According to a collision-limit estimate on r²SCAN-D4//PBE0-D3(BJ), the gas-phase reaction Ti(iBu)4 → Ti(iBu)3 + iBu (remark: not checked against measurements) has a log10 of an upper bound on the high-pressure rate constant in s⁻¹ at 200 °C of -6.4, a log10 of an upper bound on the high-pressure rate constant in s⁻¹ at 300 °C of -1.6 and a log10 of an upper bound on the high-pressure rate constant in s⁻¹ at 400 °C of 1.8.

According to a collision-limit estimate on PBE0-D3(BJ), the gas-phase reaction HfBr(OMe)3 → Hf(OMe)3 + Br (remark: not checked against measurements) has a log10 of an upper bound on the high-pressure rate constant in s⁻¹ at 200 °C of -30.4, a log10 of an upper bound on the high-pressure rate constant in s⁻¹ at 300 °C of -21.8 and a log10 of an upper bound on the high-pressure rate constant in s⁻¹ at 400 °C of -15.7.

According to a collision-limit estimate on CCSD(T)//PBE0-D3(BJ), the gas-phase reaction Ge(OMe)4 → Ge(OMe)3 + OMe (remark: not checked against measurements) has a log10 of an upper bound on the high-pressure rate constant in s⁻¹ at 200 °C of -24.0, a log10 of an upper bound on the high-pressure rate constant in s⁻¹ at 300 °C of -16.4 and a log10 of an upper bound on the high-pressure rate constant in s⁻¹ at 400 °C of -11.1.

According to a collision-limit estimate on ωB97M(2)//PBE0-D3(BJ), the gas-phase reaction BCl2 → BCl + Cl (remark: not checked against measurements) has a log10 of an upper bound on the high-pressure rate constant in s⁻¹ at 200 °C of -21.6, a log10 of an upper bound on the high-pressure rate constant in s⁻¹ at 300 °C of -15.1 and a log10 of an upper bound on the high-pressure rate constant in s⁻¹ at 400 °C of -10.6.

According to a collision-limit estimate on r²SCAN-D4//PBE0-D3(BJ), the gas-phase reaction Ti(NMe2)2(OH)2 → Ti(NMe2)2(OH) + OH (remark: not checked against measurements) has a log10 of an upper bound on the high-pressure rate constant in s⁻¹ at 200 °C of -34.2, a log10 of an upper bound on the high-pressure rate constant in s⁻¹ at 300 °C of -25.1 and a log10 of an upper bound on the high-pressure rate constant in s⁻¹ at 400 °C of -18.7.

According to a collision-limit estimate on ωB97M(2)//PBE0-D3(BJ), the gas-phase reaction [LuBr3]2 → 2 LuBr3 (remark: not checked against measurements) has a log10 of an upper bound on the high-pressure rate constant in s⁻¹ at 200 °C of -5.5, a log10 of an upper bound on the high-pressure rate constant in s⁻¹ at 300 °C of -1.2 and a log10 of an upper bound on the high-pressure rate constant in s⁻¹ at 400 °C of 1.8.

At the a collision-limit estimate on PBE0-D3(BJ) level, the gas-phase reaction TiCp2(OEt)2 → TiCp2(OEt) + OEt (remark: not checked against measurements) shows a log10 of an upper bound on the high-pressure rate constant in s⁻¹ at 200 °C of -7.4, a log10 of an upper bound on the high-pressure rate constant in s⁻¹ at 300 °C of -2.4 and a log10 of an upper bound on the high-pressure rate constant in s⁻¹ at 400 °C of 1.0.

According to a collision-limit estimate on ωB97M-V//PBE0-D3(BJ), the gas-phase reaction [ZnMeBr]2 → 2 ZnMeBr (remark: not checked against measurements) has a log10 of an upper bound on the high-pressure rate constant in s⁻¹ at 200 °C of 9.1, a log10 of an upper bound on the high-pressure rate constant in s⁻¹ at 300 °C of 10.4 and a log10 of an upper bound on the high-pressure rate constant in s⁻¹ at 400 °C of 11.2.

At the a collision-limit estimate on r²SCAN-D4//PBE0-D3(BJ) level, the gas-phase reaction TiI(OMe)3 → TiI(OMe)2 + OMe (remark: not checked against measurements) shows a log10 of an upper bound on the high-pressure rate constant in s⁻¹ at 200 °C of -24.4, a log10 of an upper bound on the high-pressure rate constant in s⁻¹ at 300 °C of -16.7 and a log10 of an upper bound on the high-pressure rate constant in s⁻¹ at 400 °C of -11.3.

According to a collision-limit estimate on ωB97M(2)//PBE0-D3(BJ), the gas-phase reaction WOCl4(NHMe2) → WOCl4 + HNMe2 (remark: not checked against measurements) has a log10 of an upper bound on the high-pressure rate constant in s⁻¹ at 200 °C of 6.6, a log10 of an upper bound on the high-pressure rate constant in s⁻¹ at 300 °C of 8.7 and a log10 of an upper bound on the high-pressure rate constant in s⁻¹ at 400 °C of 10.1.

According to a collision-limit estimate on ωB97M(2)//PBE0-D3(BJ), the gas-phase reaction GaCl2(OMe) → GaCl(OMe) + Cl (remark: not checked against measurements) has a log10 of an upper bound on the high-pressure rate constant in s⁻¹ at 200 °C of -28.3, a log10 of an upper bound on the high-pressure rate constant in s⁻¹ at 300 °C of -20.4 and a log10 of an upper bound on the high-pressure rate constant in s⁻¹ at 400 °C of -14.9.

At the a collision-limit estimate on ωB97M-V//PBE0-D3(BJ) level, the gas-phase reaction GaF2(OH) → GaF(OH) + F (remark: not checked against measurements) shows a log10 of an upper bound on the high-pressure rate constant in s⁻¹ at 200 °C of -38.6, a log10 of an upper bound on the high-pressure rate constant in s⁻¹ at 300 °C of -28.9 and a log10 of an upper bound on the high-pressure rate constant in s⁻¹ at 400 °C of -22.1.

At the a collision-limit estimate on r²SCAN-D4//PBE0-D3(BJ) level, the gas-phase reaction TiMe(OMe)3 → TiMe(OMe)2 + OMe (remark: not checked against measurements) shows a log10 of an upper bound on the high-pressure rate constant in s⁻¹ at 200 °C of -26.7, a log10 of an upper bound on the high-pressure rate constant in s⁻¹ at 300 °C of -18.5 and a log10 of an upper bound on the high-pressure rate constant in s⁻¹ at 400 °C of -12.7.

According to a collision-limit estimate on r²SCAN-D4//PBE0-D3(BJ), the gas-phase reaction [V(OiPr)4]2 → 2 V(OiPr)4 (remark: not checked against measurements; a ground state's spin is unsure) has a log10 of an upper bound on the high-pressure rate constant in s⁻¹ at 200 °C of 12.8.

At the a collision-limit estimate on PBE0-D3(BJ) level, the gas-phase reaction SiF3(NH2) → SiF3 + NH2 (remark: not checked against measurements) shows a log10 of an upper bound on the high-pressure rate constant in s⁻¹ at 200 °C of -34.9, a log10 of an upper bound on the high-pressure rate constant in s⁻¹ at 300 °C of -25.7 and a log10 of an upper bound on the high-pressure rate constant in s⁻¹ at 400 °C of -19.3.

At the a collision-limit estimate on CCSD(T)//PBE0-D3(BJ) level, the gas-phase reaction SnH3(OH) → SnH3 + OH (remark: not checked against measurements) shows a log10 of an upper bound on the high-pressure rate constant in s⁻¹ at 200 °C of -24.7, a log10 of an upper bound on the high-pressure rate constant in s⁻¹ at 300 °C of -17.4 and a log10 of an upper bound on the high-pressure rate constant in s⁻¹ at 400 °C of -12.3.

According to a collision-limit estimate on PBE0-D3(BJ), the gas-phase reaction Sb(OSiMe3)3 → Sb(OSiMe3)2 + OSiMe3 (remark: not checked against measurements) has a log10 of an upper bound on the high-pressure rate constant in s⁻¹ at 200 °C of -21.8, a log10 of an upper bound on the high-pressure rate constant in s⁻¹ at 300 °C of -14.3 and a log10 of an upper bound on the high-pressure rate constant in s⁻¹ at 400 °C of -9.0.

At the a collision-limit estimate on ωB97M(2)//PBE0-D3(BJ) level, the gas-phase reaction Mo(CO)5(SMe2) → Mo(CO)5 + Me2S (remark: not checked against measurements) shows a log10 of an upper bound on the high-pressure rate constant in s⁻¹ at 200 °C of 2.5, a log10 of an upper bound on the high-pressure rate constant in s⁻¹ at 300 °C of 5.3 and a log10 of an upper bound on the high-pressure rate constant in s⁻¹ at 400 °C of 7.3.

At the a collision-limit estimate on CCSD(T)//PBE0-D3(BJ) level, the gas-phase reaction Zn(dmae)2 → Zn(dmae) + dmae (dmae: 2-dimethylaminoethoxo) (remark: not checked against measurements) shows a log10 of an upper bound on the high-pressure rate constant in s⁻¹ at 200 °C of -27.4, a log10 of an upper bound on the high-pressure rate constant in s⁻¹ at 300 °C of -18.8 and a log10 of an upper bound on the high-pressure rate constant in s⁻¹ at 400 °C of -12.8.

According to a collision-limit estimate on ωB97M(2)//PBE0-D3(BJ), the gas-phase reaction [MoCl4]2 → 2 MoCl4 (remark: not checked against measurements; a ground state's spin is unsure) has a log10 of an upper bound on the high-pressure rate constant in s⁻¹ at 200 °C of 11.7 and a log10 of an upper bound on the high-pressure rate constant in s⁻¹ at 300 °C of 12.8.

At the a collision-limit estimate on ωB97M-V//PBE0-D3(BJ) level, the gas-phase reaction ZrF4 → ZrF3 + F (remark: not checked against measurements) shows a log10 of an upper bound on the high-pressure rate constant in s⁻¹ at 200 °C of -54.3, a log10 of an upper bound on the high-pressure rate constant in s⁻¹ at 300 °C of -41.8 and a log10 of an upper bound on the high-pressure rate constant in s⁻¹ at 400 °C of -33.0.

At the a collision-limit estimate on r²SCAN-D4//PBE0-D3(BJ) level, the gas-phase reaction AlEt3(NH3) → AlEt3 + NH3 (remark: not checked against measurements) shows a log10 of an upper bound on the high-pressure rate constant in s⁻¹ at 200 °C of 6.2, a log10 of an upper bound on the high-pressure rate constant in s⁻¹ at 300 °C of 8.1 and a log10 of an upper bound on the high-pressure rate constant in s⁻¹ at 400 °C of 9.5.

According to a collision-limit estimate on r²SCAN-D4//PBE0-D3(BJ), the gas-phase reaction TiHCl3 → TiCl3 + H (remark: not checked against measurements) has a log10 of an upper bound on the high-pressure rate constant in s⁻¹ at 200 °C of -8.4, a log10 of an upper bound on the high-pressure rate constant in s⁻¹ at 300 °C of -4.1 and a log10 of an upper bound on the high-pressure rate constant in s⁻¹ at 400 °C of -1.1.

At the a collision-limit estimate on CCSD(T)//PBE0-D3(BJ) level, the gas-phase reaction Ru(C6H6)(cod) → Ru(cod) + C6H6 (cod: 1,5-cyclooctadiene) (remark: not checked against measurements) shows a log10 of an upper bound on the high-pressure rate constant in s⁻¹ at 200 °C of -11.0, a log10 of an upper bound on the high-pressure rate constant in s⁻¹ at 300 °C of -5.8 and a log10 of an upper bound on the high-pressure rate constant in s⁻¹ at 400 °C of -2.1.